Crystal; Theory; Remark; Activation energy from the adsorbed reactant [eV]; ETS relative to the gas-phase reactant [eV]
*HCOOH → *CHOH + *O over Mo(111); optB88-vdW//rev-vdW-DF2; the same calculation in rev-vdW-DF2 missed its lab check; 0.69; -1.08